DFT results

Within r²SCAN, AgCl₆CrRb₂ (P1) (remark: doubtful) is found to have a net spin magnetisation per cell of 9 μB.

A neutral missing Ca atom (v_{Ca}) in CaS₅Sn₂ (Pmmn) (32-atom supercell, referenced to the pure elements) was studied in PBEsol+D3(BJ) (remark: doubtful: it includes the strain energy of another functional's geometry), where its formation enthalpy equals 7.0 eV.

Hg₂MgTe₄Zn (R3m) was studied in HSE, where its calculated width of the largest electronic gap close to EF equals 0.745 eV and its calculated energy of the lowest unoccupied state relative to the highest occupied state equals 0.745 eV.

Within vdW-DF2, a (100) slab of Au₃Ni₄ (I4/mmm) (6.9-Å-thick slab) (remark: doubtful: it includes the strain energy of another functional's geometry) is found to have a surface energy per unit area of 1.0 J/m2.

Within r²SCAN, a (101̄0) slab of Cr₂Mn₃V₄ (P3̄m1) (13.9-Å-thick slab) is found to have a surface energy per unit area of 3.6 J/m2.

The (110) surface of Hf2Zn2Ga (Cmmm) (12.0 Å film) was studied in r²SCAN, where its calculated E_gap equals 0.0 eV.

Within HSE, a (100) slab of BrClCuO₂Sr₂ (I4mm) (3.9-Å-thick slab) is found to have an electronic density of states near the Fermi level (within about 0.2 eV) of 0.125 states/eV per atom.

Na₂SSb₂Se₃ (Pm) was studied in LAK (remark: doubtful), where its reciprocal of the direction-averaged inverse hole effective mass equals 0.970 mₑ.

Within HSE, Bi substituting for In (6-fold site) in Pt2In3 (P-3m1) (1 in 18) is found to have an electronic density of states near the Fermi level (within about 0.4 eV) of 0.229 states/eV per atom.

Within GGA-PBEsol, a (112̄0) slab of AlInMg₄Pt₂ (P6̄m2) (9.0-Å-thick slab) is found to have an electronic density of states near the Fermi level (within about 0.2 eV) of 0.445 states/eV per atom.

Al₂AsIn₂Sb₃ (Cm) was studied in PBE0, where its calculated width of the largest electronic gap close to EF equals 0.828 eV and its calculated energy of the lowest unoccupied state relative to the highest occupied state equals 0.828 eV.

A (101) slab of AuPtW (P4/nmm) (8.1-Å-thick slab) was studied in r2SCAN+rVV10, where its electronic density of states near the Fermi level (within about 0.2 eV) equals 0.603 states/eV per atom.

A neutral Sn antisite on the Se site (Sn_{Se}) (7-fold site) in Cs₂Se₄Sn₂Sr (C2/m) (27-site supercell) was studied in GGA-PBEsol, where its net spin magnetisation per cell equals 2 μB and its largest single-site spin moment (m_max) equals 0.567 μB.

A (110) slab of CoNiZnZr (F4̄3m) (6.3-Å-thick slab) was studied in GGA-PBEsol, where its E_vac − EF equals 4.2 eV.

Within GGA-PBEsol, BeCu₂GeSe₄ (I4̄2m) is found to have an electronic density of states near the Fermi level (within about 0.4 eV) of 0.185 states/eV per atom.

An In-for-Mg substitution (In_{Mg}) (site 1 of 2) in Cd₂MgO₄Zn (Cm) (substituted fraction x = 1/4) was studied in PET-OMat-S (machine-learned potential), where its substitution energy E_sub equals 2.5 eV.

Within GGA-PBEsol, Ge₂MoSi₂W (P4/mmm) is found to have a stiffness matrix element C33 of 450.2 GPa, a stiffness matrix element C44 of 182.4 GPa, a VRH Poisson's ratio of 0.175, a longitudinal sound speed in the polycrystalline material of 6.757 km/s, a vt (polycrystal) of 4.242 km/s and a ΘD (elastic) of 575.9 K.

A neutral Si antisite on the Rh site (Si_{Rh}) in Rh₂SiTi (I4/mmm) (32-site supercell) was studied in GGA-PBEsol, where its electronic density of states near the Fermi level (within about 0.4 eV) equals 0.527 states/eV per atom.

Within HISS, a (101̄0) slab of Cd₃S₂Te (P6₃mc) (11.1-Å-thick slab) (remark: doubtful: it includes the strain energy of another functional's geometry) is found to have a surface energy per unit area of 0.3 J/m2.

Ag₅Al₂ (I4/mmm) was studied in HSEsol, where its electronic density of states near the Fermi level (within about 0.2 eV) equals 0.228 states/eV per atom.

A (110) slab of Ag₅Ti₂ (I4/mmm) (8.2-Å-thick slab) was studied in r²SCAN, where its average nearest-neighbour interatomic distance equals 2.815 Å, its z_max − z_min of the slab's atomic positions equals 6.269 Å and its minimum interatomic distance equals 2.723 Å.

A (001) slab of Ag₆Au₅Zn (Immm) (18.1-Å-thick slab) was studied in r²SCAN, where its surface energy per unit area equals 1.0 J/m2.

The (001) surface of Hf3N4 (C2/m) (10.8 Å film) was studied in HSE, where its ionization potential equals 5.9 eV.

The (110) surface of Heusler MnFe2Al (Fm-3m) (7.9 Å film) was studied in GGA-PBEsol (remark: not the ground state), where its average nearest-neighbour interatomic distance equals 2.394 Å, its z_max − z_min of the slab's atomic positions equals 6.316 Å and its minimum interatomic distance equals 2.350 Å.

Within HSE, a (112̄0) slab of AgGaZn₂ (R3m) (8.7-Å-thick slab) (remark: doubtful) is found to have an electronic density of states near the Fermi level (within about 0.2 eV) of 0.252 states/eV per atom.

NiSi₂Sr (R3m) was studied in optB86b-vdW, where its electronic density of states near the Fermi level (within about 0.2 eV) equals 0.386 states/eV per atom and its average electron speed at the Fermi level equals 4.172 10⁵ m/s.

Within GGA-PBEsol, BaGaO₅Ta (C2/c) is found to have a reciprocal of the direction-averaged inverse hole effective mass of 2.773 mₑ.

Within r2SCAN+D3(BJ)-ATM, the (10-10) surface of Cu3Al (P63/mmc) (8.9 Å film) is found to have a surface energy per unit area of 1.8 J/m2.

A Pt-for-Ni substitution (Pt_{Ni}) (site 1 of 3) in AgAuIn₅Ni₅ (Cm) (substituted fraction x = 1/15) was studied in r2SCAN+rVV10, where its substitution energy E_sub equals -0.7 eV.

Within r²SCAN, a neutral Ni-on-Ga antisite (site 2 of 3) in Ni4AuGa3 (P4/mmm) (32-atom cell) is found to have an electronic density of states near the Fermi level (within about 0.4 eV) of 0.555 states/eV per atom.

Within GGA-PBEsol, a neutral missing Mg atom (v_{Mg}) (next to 2 Cu, 2 La and 8 Mg) in CuLaMg₄ (P6̄2m) (54-atom supercell, referenced to the pure elements) is found to have a formation enthalpy of 1.2 eV.

A neutral missing Ir atom (v_{Ir}) in Al₈Cu₂IrRu (P422) (48-atom supercell, referenced to the pure elements) was studied in GGA-PBEsol, where its formation enthalpy equals 2.4 eV.